Calculated properties

cubic NbN, at 3 GPa / WC / mean density of states in a window of roughly ±0.2 eV centred on E_F 0.466 states/eV per atom
InGaAl2P4 [R3m] / PBE / calculated minimum direct band gap 1.241 eV
γ-MoC [P-6m2], uniaxial strain ∥ [0001]: +0.5% / r2SCAN / mean atomic volume 10 Å3/atom
1T-TiSe2 [P-3m1] / LDA (remark: without LO-TO splitting) / highest phonon wavenumber at q = 0 (without LO–TO splitting) 307 cm⁻¹
YRu3Si2 [P6/mmm], (0001)-plane biaxial strain: -2% / PBEsol / strain along the (0001) plane normal 2.331 %
In4AlN2As3 [C2] / LAK (remark: doubtful) / orientationally averaged effective hole mass (harmonic average) 0.103 m0
ZrWS4 [P-6m2] / LDA / calculated energy gap 0.0 eV
Sn5Ge3 [P-43m] / r2SCAN / mean atomic volume 30 Å3/atom
GeBiSbS4, two-dimensional crystal, +1% in-plane biaxial strain / HSE06@PBE (remark: doubtful) / electron affinity (EA) 4.9 eV
1T-HfSe2 / HSE06 / calculated energy gap 0.9 eV; vs expt.: band gap = 1.13 eV (CdI2 type, indirect, optical absorption)
LaYGeI2, two-dimensional crystal / MS2 (remark: doubtful) / ionization energy 4.6 eV
TiAgAl2 [R3m] / EAM (force field) (remark: without LO-TO splitting) / highest phonon wavenumber at q = 0 (without LO–TO splitting) 279 cm⁻¹